First-principles data

According to ωB97M-V/SMD//B3LYP-D4, HCl-induced Y–O bond scission in Y(OH)2(H2O)-OSi(OH)3 (a cluster representing yttrium silicate) in water (3 additional explicit water molecules, 1 M preassociated etchant, incoming ligand binds to the metal first) (remark: this method missed its lab check; includes the metal's uptake of water; the metal may hold too few waters; forms with a further bridge, which can be much lower, were left out) has a Gibbs energy of the product complex relative to the separated reactants (25 °C) of -93.3 kJ/mol.
At the DLPNO-CCSD(T)/CBS//B3LYP-D4 plus ωB97M-V/SMD solvation level, the aqueous cleavage of the Si-F bond of Si(OH)3-F by water (helped by F⁻) (3 further explicit waters, etchant at 1 mol/L, associative path) (remark: this method missed its lab check) shows a Gibbs energy of the product complex relative to the separated reactants (25 °C) of 13.6 kJ/mol.